Calculated properties

BaF6Hf (Fm-3m, No. 225) by r²SCAN -> centre of the filled Ba p states -7.88 eV
orthorhombic BaF2 by r²SCAN -> centre of the filled Ba p states -8.31 eV